Computed values

Calculations on Ca1 H6 Sr2 (P-3m1) with r2SCAN+rVV10 yield a volume of 15.4 Å³/atom.

With r2SCAN, we obtain for Au1 F6 Hg2 Ta1 (P-31m) a volume of 15.8 Å³/atom.